Calculated properties

According to HSE06 hybrid DFT, VMn2Se3 (Pm) has a calculated largest E_g near the Fermi energy of 0.615 eV, a calculated energy gap between occupied and unoccupied states of 0.615 eV and a largest local spin magnetic moment μ_spin of 4.156 Bohr magnetons.
At the DFT (PBEsol) level, a Hg-on-In substitution (Hg_In) (site 1 of 2) in tetragonal MgIn2Se4 (magnesium indium selenide) (I-4) (site fraction 1/10) shows a calculated largest E_g near the Fermi energy of 1.157 eV and a calculated energy gap between occupied and unoccupied states of 0.000 eV.